chalcopyrite GaCuS₂
functional: HSE06+D3
calculated min. direct gap: 2.34 eV
volumetric mass density: 4.51 g/cc
formation energy with respect to competing phases: -100 meV per atom
measured: band gap 2.54 eV (chalcopyrite, single crystal, 10 K, A-exciton series limit, E parallel c, exciton reflectivity spectra), density 4.35 g/cm³ (chalcopyrite)

Ca₃AsP (R-3)
functional: HSE
calculated min. direct gap: 2.04 eV

Ti₆Rb₂O₁₃ (C2/m)
functional: HSE
calculated min. direct gap: 4.56 eV
volumetric mass density: 4.07 g/cc
formation energy with respect to competing phases: -10 meV per atom

Ba₂Tl₂O₅ (Pnma)
functional: HSE
calculated min. direct gap: 1.25 eV
calculated E_g^SOC: 1.25 eV